Calculated properties

We ran TASK on oxygen vacancy near the a-HfO2/a-Al2O3 interface (5.2 Å from interface 2 in a-HfO2, coordinated by 4 Hf) (remark: one site in one model; the glass itself may hold the carrier; the same calculation in HSE06 missed its lab check) and found that its transition level above valence band of amorphous HfO2 (0/-1) is 4.43 eV and its transition level above valence band of amorphous HfO2 (-1/-2) is 4.91 eV.
When oxygen vacancy with 2 incorporated hydrogen atoms near the interface of amorphous HfO2 on amorphous SiO2 (0.3 angstroms inside the HfO2 (amorphous) from interface 1) is calculated with TASK (remark: one site in one model; one charge is only metastable; the glass itself may hold the carrier; the passivant doesn't stay bonded at the defect; the same calculation in HSE06 missed its lab check), the transition level above valence band of amorphous HfO2 (+3/+2) is -0.62 eV.